Computed values

Q: What does r²SCAN+rVV10 give for the reaction Al* + 3 F* + Sn(acac)2(g) → Al vacancy + AlF2(acac)(g) + SnF(acac)(g) at a top Al atom (originally bonded to 2 O and 2 F) on amorphous Al2O3 with 7.2 F per nm² (1.11 nm² cell) (remark: this method missed its lab check on which materials etch; one patch of a glass that a learned potential made; the surface is metastable, as it has a lower form)?
A: The overall reaction energy per removed atom is 1.90 eV.

Q: What does transition-state theory on rev-vdW-DF2//r²SCAN+rVV10 give for the reaction Mo(C6H6)2 → C12H11Mo* + H* (by C-H scission, on the surface's metal atoms) at a full inhibitor layer of acetylacetone (enol) (bound by Hacac → C5H7O2* + ½ H2; 3.4 per nm²), less one molecule per cell, on clean TiN(100) (1.78 nm² periodic slab, gas held at 10 Pa) (remark: not checked against measurements; from a constrained structure, not a true saddle; its electronic state is in doubt; with estimated vibrations)?
A: The log10 of the first-order rate constant for reaction of the adsorbed species, in s⁻¹, at 250 °C is -17.1.